Computed values

orthorhombic CsBaZnF<sub>6</sub> (Imma)
functional: r2SCAN shifted to the HSE06 gap
refractive index for 589 nm light polarised parallel to the a-axis: 1.48
refractive index n along [010] at λ = 589 nm: 1.96
refractive index n<sub>c</sub> at 589 nm: 1.99

tetragonal Y<sub>2</sub>Pd<sub>2</sub>Pt<sub>4</sub>B (I4/mmm)
functional: r2SCAN meta-GGA
volume-normalized absorption cross section of a small nanosphere in water (400–700 nm): 12 μm²/μm³
volume-normalized absorption cross section of a small nanosphere in water (700–1350 nm): 5.2 μm²/μm³

monoclinic MnIn<sub>2</sub>F<sub>8</sub> (C2/m)
functional: HSE06 hybrid DFT
theoretical direct band gap: 3.41 eV

monoclinic KMn<sub>2</sub>O(HPO<sub>4</sub>)(PO<sub>4</sub>) (P2<sub>1</sub>/m)
functional: r2SCAN+U
number of electrons in occupied 3p states per K atom: 6.0
centre of gravity of the occupied K 3p states with respect to the top of the valence band: -11.76 eV
number of electrons in occupied 3d states per Mn atom: 4.9
centre of gravity of the occupied Mn 3d states with respect to the top of the valence band: -3.78 eV
number of electrons in occupied 1s states per H atom: 0.3
centre of gravity of the occupied H 1s states with respect to the top of the valence band: -8.85 eV

tetragonal La<sub>2</sub>Pd<sub>3</sub>Ga<sub>4</sub>Ge (P-4m2)
functional: r2SCAN meta-GGA
unsigned quadrupole coupling constant (QCC) of Ge: 48.5 MHz
highest nuclear quadrupole resonance frequency of germanium: 8.08 MHz

hexagonal Ta<sub>4</sub>AlC<sub>2</sub>S (P-6m2)
functional: r2SCAN meta-GGA
remark: metallic, and in good metals electrons carry most of the heat
Pugh's ratio B/G: 1.69
longitudinal speed of sound: 5.55 km/s
transverse speed of sound: 3.19 km/s
mean sound velocity v<sub>m</sub>: 3.54 km/s
Θ<sub>D</sub>: 438 K
amorphous limit of the lattice thermal conductivity: 1.1 W/m·K

monoclinic K<sub>2</sub>Rh<sub>2</sub>GeO<sub>6</sub> (C2/m)
functional: r2SCAN meta-GGA
energy separation ΔE to the next valence band: 0.00 eV

CrNiP (P-62m)
functional: r2SCAN meta-GGA
real permittivity ε′ at 633 nm: 3.6
imaginary permittivity ε″ at 633 nm: 18

trigonal Np<sub>2</sub>AsN<sub>2</sub> (P-3m1)
functional: r2SCAN meta-GGA
magnitude of the Np spin magnetic moment with spin-orbit coupling: 2.24 Bohr magnetons
magnitude of the As spin magnetic moment with spin-orbit coupling: 0.28 Bohr magnetons
magnitude of the N spin magnetic moment with spin-orbit coupling: 0.21 Bohr magnetons
net spin moment with SOC: 4.75 μB per formula unit

monoclinic NaLiZrSe<sub>3</sub> (P2<sub>1</sub>/m)
functional: r2SCAN shifted to the HSE06 gap
theoretical absorption onset relative to the band gap: 0.22 eV
energy at which direct absorption first reaches 10 per micrometre: 2.24 eV
absorption coefficient at 589 nm from direct transitions: 1.2 per μm
ideal solar conversion efficiency of a 0.5 micron thick PV cell without phonon-assisted absorption: 18.8 %

monoclinic Ce<sub>4</sub>RhBr<sub>5</sub> (C2/m)
functional: r2SCAN+U
local magnetic moment on Rh: 0.13 Bohr magnetons

tetragonal ZrNbGe<sub>2</sub>Sb<sub>2</sub> (P4mm)
functional: r2SCAN meta-GGA
V/N: 20.1 Å³ per atom